DFT results

Pb$_3$ZnSTe$_2$Se [Pm]; GGA-PBEsol; hole mass (harmonic mean over directions): 0.229 m_e; shear modulus (Hill average): 15.69 GPa; Young's modulus (Hill average): 40.44 GPa; highest zone-centre vibration of the computed cell: 218.0 cm⁻¹; energy of mixing from Pb3ZnSTe3 and Pb3ZnSSe3 in the Amm2 structure: 12.49 meV/atom; Poisson's ratio (Hill average): 0.289
BaMgIn$_3$ [I$\bar{4}$m2]; mTASK; density of states within about 0.2 eV of the Fermi level: 0.268 states/eV per atom